hexagonal Cs3AgO (P6_3/mmc), element: Ag by r2SCAN, harmonic → root-mean-square displacement of Ag along one axis at 298 K by r2SCAN 0.272 Å